{"formula": "β-Si3N4(0001) with 6.0 NH2 and 6.0 NH per nm²", "case": "band of the twist of CH2 bonded to C and Ru (mixed with the rock of CH2 bonded to C and Ru; the lower in wavenumber of 2 such; one mode per cell) at the reacting site after the step Ru(dmbd)(CO)3 → Ru(dmbd)(CO)2* + CO (dmbd = 2,3-dimethylbutadiene), 1.5 nm² cell", "xc": "r2SCAN+rVV10", "remark": "the product may have lower forms", "proportion of the band due to the named motion [%]": 47}
{"formula": "a-SiO2 with 4.1 surface OH sites per nm²", "case": "band of the bend of OH bonded to Si (mixed with the Si-O stretch of OH bonded to Si; the lower in wavenumber of 2 such; one mode per cell) at the reacting site before the step O-H* + O-SiH3* → (O)2SiH2* + H2 (earlier: SiH3(NiPr2) binds at O-H and loses NiPr2 as HNiPr2), lateral cell size 1.5 nm²", "xc": "r2SCAN+rVV10", "remark": "one small patch, and a learned potential made the glass", "proportion of the band due to the named motion [%]": 42}
{"formula": "a-InGaZnO4 with 6.9 surface OH sites per nm²", "case": "band of the rock of CH3 bonded to C (mixed with the twist of CH2 bonded to C and Zn; the higher in wavenumber of 2 such; one mode per cell) at the reacting site before the step O-H* + O-ZnEt* → (O)2Zn* + C2H6 (earlier: ZnEt2 binds at O-H and loses Et as C2H6), lateral cell size 1.2 nm²", "xc": "r2SCAN+rVV10", "remark": "one small patch, and a learned potential made the glass", "proportion of the band due to the named motion [%]": 44}